Calculated properties

Ba2SrMoO6 (C2/m) by HSE06 → electronic dielectric constant 4.13, refractive index 2.03, birefringence magnitude 0.007, reflectivity below the band gap 0.116, electronic polarizability 19.2 Å³ per formula unit